Calculations on zinc-blende InBi(110) (7.1 Å slab) with DFT-PBEsol yield a γ_surf of 0.4 J/m2.
With r2SCAN+D3(BJ), we obtain for the (11-20) surface of rhombohedral Al4C3 in R-3m (6.7 Å film) (remark: doubtful: it includes the strain energy of another functional's geometry) a γ_surf of 2.2 J/m2.
With DFT (LDA), we obtain for SrFe₂As₂(101) in I4/mmm, no. 139 (11.3 Å slab) (remark: doubtful: it includes the strain energy of another functional's geometry) a γ_surf of 1.6 J/m2.
With DFT-PBEsol, we obtain for rhombohedral Sb(0001) in R3̄m, no. 166 (3.7 Å slab) a γ_surf of 0.3 J/m2.
With MS2, we obtain for GaAl₄P₃As₂(100) in Imm2, no. 44 (7.9 Å slab) (remark: doubtful: it includes the strain energy of another functional's geometry) a γ_surf of 0.9 J/m2.
Calculations on the (11-20) surface of TiS in P-6m2 (9.6 Å film) with DFT-PBE (remark: doubtful: it includes the strain energy of another functional's geometry) yield a γ_surf of 1.7 J/m2.
Calculations on D022 TaAl₃(100) (11.5 Å slab) with DFT-r2SCAN yield a γ_surf of 2.2 J/m2.
With DFT-PBEsol, we obtain for Ga₃AlP₃As(112̄0) in R3m, no. 160 (5.8 Å slab) a γ_surf of 0.9 J/m2.
With SevenNet-l3i5 (machine-learned potential), we obtain for the (11-20) surface of BeZnO2 in P3m1 (4.5 Å film) a γ_surf of 0.7 J/m2.
Calculations on Hf₂ZrTiO₈(010) in Cmm2, no. 35 (10.2 Å slab) with DFT-PBE yield a γ_surf of 0.9 J/m2.
Calculations on LaAsTe(010) in Pnma, no. 62 (6.2 Å slab) with PET-OMat-S+D3(BJ) (machine-learned potential) yield a γ_surf of 1.2 J/m2.
Calculations on rock-salt ScN(110) (7.9 Å slab) with DFT-PBE (remark: doubtful: it includes the strain energy of another functional's geometry) yield a γ_surf of 2.8 J/m2.